Simulation summary

Q: What does r2SCAN meta-GGA give for SrC8 (Fddd)?
A: The smallest carbon–carbon separation d_min is 1.43 Å and the first-neighbor distance r(Sr–C) is 2.79 Å.

Q: What does r2SCAN meta-GGA give for Ca7 Sr2 (P6̄2m)?
A: The plasma frequency is 2.59 eV, the rms band velocity at the Fermi level is 3.19 ×10⁵ m/s, the figure of merit ρ0λ is 25.7 ×10⁻¹⁶ Ω m², the smallest principal plasma frequency is 2.56 eV, the maximum Drude plasma frequency is 2.65 eV and the product of resistivity and electron mean free path along the most favourable axis is 25.1 ×10⁻¹⁶ Ω m².

Q: What does r2SCAN+rVV10 give for C₄H₁₁B₁₀ClNO₃Re (P1)?
A: The mean Bader basin volume V_Bader of N is 11.7 Å^3, the mean Bader basin volume V_Bader of H is 10.0 Å^3, the mean Bader basin volume V_Bader of Re is 13.5 Å^3, the mean Bader basin volume V_Bader of B is 5.5 Å^3, the mean Bader basin volume V_Bader of C is 11.2 Å^3 and the mean Bader basin volume V_Bader of O is 18.0 Å^3.

Q: What does r2SCAN+rVV10 give for C₃₂H₃₆N₈O₂Tl₂ (P1̄)?
A: The C24 is 2.3 GPa, the C25 is -1.3 GPa, the C26 is -0.1 GPa, the C34 is -0.3 GPa, the C35 is 2.4 GPa and the C36 is -0.7 GPa.

Task: estimate the r2SCAN meta-GGA result for Y2Ir3Ge5 (Ibam).
Answer: number of 4d electrons per yttrium atom in filled states 2.1, band center ε_4d − EF of occupied Y states -2.90 eV, number of 5d electrons per iridium atom in filled states 8.1, band center ε_5d − EF of occupied Ir states -3.36 eV, number of 4s electrons per germanium atom in filled states 1.4 and band center ε_4s − EF of occupied Ge states -9.41 eV

Task: estimate the r2SCAN meta-GGA result for Ga4 Ir5 Mg1 (P4/mmm).
Answer: incompressibility 222 GPa

Task: estimate the r2SCAN+rVV10 shifted to the HSE06 gap result for As1 Cl6 Fr2 Tl1 (Fm3̄m).
Answer: RI (long-wavelength limit) 2.18, ε_inf 4.74, refractive index at 589 nm 2.51, direct absorption edge (α = 1 μm⁻¹) 1.93 eV, calculated E_onset − Eg 0.02 eV and direct absorption edge (α = 10 μm⁻¹) 2.72 eV

Task: estimate the r2SCAN meta-GGA result for Ti5GaAl2 (I4/mmm).
Answer: maximum ρλ over the transport axes 24.6 ×10⁻¹⁶ Ω m²

Task: estimate the r2SCAN meta-GGA result for In1 Pd12 Sn3 (P4/mmm).
Answer: mean Bader basin volume V_Bader of Pd 16.3 Å^3, mean Bader basin volume V_Bader of In 14.7 Å^3 and mean Bader basin volume V_Bader of Sn 15.5 Å^3

Q: What does r2SCAN meta-GGA give for Bi1 Sc2 Se1 (R3m)?
A: The number of 4p electrons per selenium atom in filled states is 4.7 and the band center ε_4p − EF of occupied Se states is -4.94 eV.

Task: estimate the r2SCAN meta-GGA result for Au1 B2 Ti2 (Cmmm).
Answer: G 133 GPa, Young's modulus E 327 GPa, Poisson's coefficient ν 0.23, ρ_calc 8.88 g/cm^3, bulk modulus B 202 GPa and universal anisotropic index 0.81

Task: estimate the r2SCAN meta-GGA result for NbNi9Si2 (P4/mmm).
Answer: imaginary dielectric function ε2 (interband only) at 3 eV 17 and imaginary dielectric function ε2 (interband only) at 5 eV 8.7